First-principles data

formula & symmetry & case & experiment & functional & result \\
\hline
SnCdK$_{2}$S$_{4}$ & I-4 & - & SnCdK2S4 (monoclinic): density 3.209 g/cm³ (X-ray density) & r2SCAN & a-axis length 7.302 Å; unit-cell edge length c 8.656 Å; calculated density 3.148 g cm⁻³; mean nearest-neighbour (NN) spacing 2.622 Å; minimum first-shell distance around Cd 2.539 Å; maximum first-shell Cd–neighbour separation r$_{max}$ 2.539 Å \\
BeZn2SeS2 & P3m1 & - & - & HSE06 & a-axis length 6.524 Å; b-axis lattice constant 3.767 Å; unit-cell edge length c 9.314 Å; calculated density 4.104 g cm⁻³; mean nearest-neighbour (NN) spacing 2.277 Å; average distance from S to its 4 nearest neighbors 2.304 Å \\
cubic Ta$_2$CrFe & Fm$\bar{3}$m, cubic & - & - & r2SCAN & a-axis length 6.107 Å; calculated density 13.70 g cm⁻³; mean nearest-neighbour (NN) spacing 2.644 Å \\
platinous sulfide (PtS) & P4$_{2}$/m & -1.5% isotropic strain within the (001) plane & unstrained PtS (cooperite, P42/mmc): density 10.254 g/cm³ (X-ray) & HSE06 & a-axis length 6.335 Å; unit-cell edge length c 6.682 Å; calculated density 11.25 g cm⁻³; mean nearest-neighbour (NN) spacing 2.310 Å; minimum first-shell distance around S 2.300 Å; maximum first-shell S–neighbour separation r$_{max}$ 2.336 Å \\
In2GaAlAs4 & Cm & - & - & HSE06 & a-axis length 13.79 Å; b-axis lattice constant 4.161 Å; unit-cell edge length c 7.228 Å; calculated density 5.087 g cm⁻³; mean nearest-neighbour (NN) spacing 2.504 Å; β (conventional cell) 99.88 ° \\
Al$_{2}$PAs & Pmc2$_{1}$ & - & - & r2SCAN & a-axis length 3.934 Å; b-axis lattice constant 6.809 Å; unit-cell edge length c 6.463 Å; calculated density 3.067 g cm⁻³; mean nearest-neighbour (NN) spacing 2.391 Å; minimum first-shell distance around P 2.370 Å \\
Zn$_{2}$Ag$_{2}$SrBa & P-3m1 & - & - & r2SCAN & a-axis length 4.634 Å; unit-cell edge length c 8.856 Å; calculated density 5.761 g cm⁻³; mean nearest-neighbour (NN) spacing 2.941 Å \\
EuMnSbF & Pmmn & at 4.5 GPa & - & PBEsol & a-axis length 4.033 Å; b-axis lattice constant 4.090 Å; unit-cell edge length c 8.849 Å; calculated density 7.910 g cm⁻³; mean nearest-neighbour (NN) spacing 2.518 Å; minimum first-shell distance around F 2.440 Å \\
Al$_{4}$Rh$_{3}$Ru & P4/mmm & - & - & r2SCAN & a-axis length 2.981 Å; unit-cell edge length c 11.89 Å; calculated density 8.141 g cm⁻³; mean nearest-neighbour (NN) spacing 2.557 Å \\
Nb2VMo & Fm-3m & - & - & r2SCAN & a-axis length 6.375 Å; calculated density 8.528 g cm⁻³; mean nearest-neighbour (NN) spacing 2.761 Å \\
Ga$_{2}$InP$_{3}$ & I-4m2 & - & - & r2SCAN & a-axis length 3.950 Å; unit-cell edge length c 16.90 Å; calculated density 4.374 g cm⁻³; mean nearest-neighbour (NN) spacing 2.401 Å; minimum first-shell distance around In 2.522 Å; maximum first-shell In–neighbour separation r$_{max}$ 2.522 Å \\
CdZnFe$_{2}$Ti$_{8}$ & I4/mmm & +1.5% [001] uniaxial strain & - & r2SCAN & a-axis length 4.159 Å; unit-cell edge length c 21.77 Å; calculated density 5.929 g cm⁻³; mean nearest-neighbour (NN) spacing 2.704 Å; minimum first-shell distance around Fe 2.551 Å; maximum first-shell Fe–neighbour separation r$_{max}$ 2.553 Å \\
YLuO$_{4}$ & Cm & - & - & r2SCAN & a-axis length 6.770 Å; b-axis lattice constant 3.650 Å; unit-cell edge length c 6.102 Å; calculated density 7.262 g cm⁻³; mean nearest-neighbour (NN) spacing 1.974 Å; β (conventional cell) 96.04 ° \\
HfRb$_{2}$Br$_{4}$I$_{2}$ & C2/m & +1.2% [010] uniaxial strain & - & r2SCAN & a-axis length 13.69 Å; b-axis lattice constant 7.809 Å; unit-cell edge length c 7.814 Å; calculated density 4.435 g cm⁻³; mean nearest-neighbour (NN) spacing 2.898 Å; minimum first-shell distance around I 2.870 Å \\
LiHfIrSi & F-43m & - & - & r2SCAN & a-axis length 6.141 Å; calculated density 11.63 g cm⁻³; mean nearest-neighbour (NN) spacing 2.659 Å \\
Ir$_{2}$SrGe$_{2}$ & Fmmm & - & - & PBEsol & a-axis length 5.904 Å; b-axis lattice constant 5.907 Å; unit-cell edge length c 10.66 Å; calculated density 11.03 g cm⁻³; mean nearest-neighbour (NN) spacing 2.616 Å; average distance from Sr to its 16 nearest neighbors 3.321 Å \\